First-principles data

compound  space group  case  functional  remark  result
surface reaction Al(N(CH<sub>3</sub>)<sub>2</sub>)2I(ads) → Al(N(CH<sub>3</sub>)<sub>2</sub>)I(ads) + N(CH<sub>3</sub>)<sub>2</sub>(ads) on Al<sub>3</sub>Ta(110) with Al termination  -  -  r²SCAN+rVV10//rev-vdW-DF2  this method puts whole depositions too far uphill  ΔE of reaction with adsorbates at infinite separation 0.39 eV
third intermediate in the aqueous cleavage of the Ge-O bond of Ge(OH)F2-OGe(OH)3 (a cluster model of GeO2) by F⁻  -  3 further explicit waters, etchant at 1 mol/L, associative path; at this point: adduct  ωB97M-V/SMD//B3LYP-D4  -  bond order (Wiberg) of the Ge–O linkage to the departing fragment 0.32; IAO net charge q(Ge) of the central atom 1.80 e; IAO-derived partial atomic charge on the O being displaced -0.80 e
electron-induced dipolar dissociation of gaseous GeClBr into Br⁻ and GeCl⁺  -  -  PBE0-D3(BJ)//ωB97X-D3(BJ)  not checked against measurements  thermochemical threshold E<sub>th</sub>(0 K) 7.66 eV
MoSi<sub>2</sub>  I4/mmm, No. 139  self-supporting film (orientation (101), thickness 0.59 nm), slab of 6 atomic layers cleaved to leave Si 0.99 Å above the underlying Mo plane on each face, upper face carrying an ordered array of 7.4 Cl adatoms per nm²  r²SCAN  this method missed its lab check on elements' work functions  WF (avg. of top and bottom faces) 4.75 eV
O vacancy with added NH near the interface of amorphous Al<sub>2</sub>O<sub>3</sub> on amorphous InGaZn<sub>4</sub>O<sub>7</sub>  -  z = 0.2 Å into amorphous Al<sub>2</sub>O<sub>3</sub>, with z = 0 at interface 1  HSE  one site in one model; a nearby site is lower; a lower state of another sort isn't counted; the passivant doesn't stay bonded at the defect; not checked against measurements  NH binding energy (positive = bound) vs. the free radical, charge state +1 before and after 3.88 eV
wurtzite ZnO co-doped with Li (4.17% of cation sites) and Y (4.17% of cation sites)  -  stress-free, Zn<sub>44</sub>Li<sub>2</sub>Y<sub>2</sub>O<sub>48</sub> SQS supercell, one configuration  r²SCAN+rVV10  not checked against measurements  cell length a 3.248 Å; c-axis length 5.183 Å
clean (110) facet of W  -  reaction Hf(NMe2)4 → Hf(NMe2)3* + NMe2* (Hf(NMe2)4 = tetrakis(dimethylamido)hafnium) at a full inhibitor layer of benzenethiol (bound by PhSH → C6H5* + S* + ½ H2; 2.0 per nm²), 1.48 nm² surface unit cell, gas-phase pressure of 10 Pa  transition-state theory on r²SCAN+rVV10  not checked against measurements; the inhibitors move aside, over an unknown barrier; the product can fall back, so it assumes a further step that takes 1 s; with estimated vibrations  log10 of the net turnover frequency in s⁻¹ at 150 °C, neglecting competing reactions -10.3; log10 of the net turnover frequency in s⁻¹ at 250 °C, neglecting competing reactions -10.3; log10 of the net turnover frequency in s⁻¹ at 350 °C, neglecting competing reactions -11.7
clean C54 TiSi<sub>2</sub>(001) surface  -  C atom (bonded to 2 H and 2 C; one of 2 alike) of intact adsorbed BuSH, θ = 0.64 nm⁻²  r²SCAN ΔSCF on r²SCAN+rVV10 geometries  not checked against measurements; the thin slab distorts; the surface is metastable, as it has a lower form  initial-state part of the C 1s shift (relative to C bonded to 2 H and 2 C in gaseous BuSH, 1.52 and 1.53 Å from its heavy neighbours, after adding the adsorbate-free surface's work function) 0.81 eV
gas-phase ion-pair formation e⁻ + GaMe2Br → GaMeBr⁺ + CH3⁻ + e⁻  -  -  PBE0-D3(BJ)//ωB97X-D3(BJ)  not checked against measurements  thermochemical threshold E<sub>th</sub>(0 K) 10.02 eV
InP  -  V<sub>In</sub>-O<sub>P</sub> associate, charge -2, atom: O with 3 In at 2.17 Å, part of the defect  PBEsol ΔSCF on r²SCAN geometries  such values missed their lab check; one k-point can split like atoms by about 0.3 eV  O 1s core-level binding energy shift relative to substitutional O on the P site in charge state +1 -1.15 eV
NiSi  Pnma, No. 62  atomic site-swapping disorder, LRO parameter 0.90, ordered = 1, random = 0  GGA-PBEsol  -  shortest Ni–Ni distance 2.34 Å; closest Ni···Si contact 2.19 Å; shortest Si–Si distance 2.36 Å
amorphous In-Zn-O with In:Zn = 5:1  -  In atom (bonded to 6 O at 2.03 to 2.47 Å), defect-free quenched configuration #1  r²SCAN  such values missed their lab check, which had only other elements; a learned potential made the glass  ¹¹⁵In quadrupolar coupling constant C_Q -287 MHz; electric-field-gradient (EFG) asymmetry η 0.22
a-InGaZnO (In:Ga:Zn = 1:1:2)  -  Zn atom (bonded to 4 O; to 3 O without the defect; 3.69 Å from the defect) at interstitial H (charge -1; as H on metal; nearest metals Zn at 1.7 Å, Zn at 1.8 Å, Ga at 2.2 Å, Zn at 2.9 Å and Zn at 3.1 Å)  HSE06 on r²SCAN geometries  such values missed their lab check; a learned potential made the glass; usually not the lowest form at this charge; includes a lasting rearrangement of the glass  electric quadrupole interaction constant C_Q(⁶⁷Zn) -22.6 MHz
amorphous form of In<sub>2</sub>O<sub>3</sub>  -  O atom (bonded to 4 In; 2.89 Å from the defect) at an O vacancy holding one H (charge +1; as H on metal; the missing O was bonded to 3 In; nearest metals In at 1.6 Å, In at 2.2 Å, In at 2.4 Å, In at 3.1 Å and In at 3.8 Å)  r²SCAN  such values missed their lab check; a learned potential made the glass; includes a lasting rearrangement of the glass  C_Q (e²qQ/h) of ¹⁷O -1.97 MHz; electric-field-gradient (EFG) asymmetry η 0.20
rocksalt-structured BaO  -  stress-free, space group Fm-3m, pseudocubic axes a ≤ b ≤ c, single domain at 0 K and fixed strain  r²SCAN+rVV10 with its own Born charges and ε∞  the soft mode is very sensitive to the pseudopotentials  a-axis static dielectric constant 51.0; static ε<sub>r</sub> along b 51.0; c-axis static dielectric constant 51.0
a-InGaZnO<sub>4</sub> (cooling rate 3 K/ps)  -  O atom (neighbours Ga at 1.83 Å (which has 4 O), Ga at 1.85 Å (4 O), Zn at 1.97 Å (4 O)), defect-free quenched configuration #3  r²SCAN  not checked against measurements; a learned potential made the glass  initial-state O 1s core-level binding energy shift relative to the O average in the defect-free film 0.40 eV